Computed values

Within LAK on r2SCAN geometries, AlP (F-43m) with 6.25% of the Al atoms replaced by Sn (1.5×10²¹ cm⁻³) (neutral dopants in a periodic supercell, undoped r2SCAN lattice parameters, without SOC) (remark: not checked against measurements) is found to have a Fermi energy measured from the bottom of the conduction band for rigid filling of the undoped host bands with as many electrons of 0.477 eV and a Fermi-level DOS of the undoped crystal in the rigid-band approximation (RBA) at the same electron density n of 5.8e+21 per eV per cm³. H-substituted anatase TiO$_{2}$ (I41/amd) ([H] = 1.8×10²¹ cm⁻³, 3.12% of O sites) (neutral dopants in a periodic supercell, undoped r2SCAN lattice parameters, without SOC) was studied in DFT-r2SCAN (remark: not checked against measurements), where its Fermi energy above the conduction band edge for jellium doping of the pure host to the same electron density equals 0.450 eV. 3C-SiC (F-43m) with O on 3.12% of the C sites (1.5×10²¹ cm⁻³) (periodic array of neutral dopants, at the undoped r2SCAN lattice, site symmetry 3m, no spin-orbit coupling) was studied in TASK on r2SCAN geometries (remark: not checked against measurements; another form is close in energy, and other methods may prefer it), where its Fermi energy above the conduction band edge for jellium doping of the pure host to the same electron density equals 1.041 eV. Within TASK on r2SCAN geometries, diamond (Fd-3m) with Sb_C defects at a concentration of 2.8×10²¹ cm⁻³ (site fraction 1.56%) (neutral dopants in a periodic supercell, undoped r2SCAN lattice parameters, without SOC) (remark: not checked against measurements) is found to have a Fermi energy above the conduction band edge for jellium doping of the pure host to the same electron density of 0.440 eV.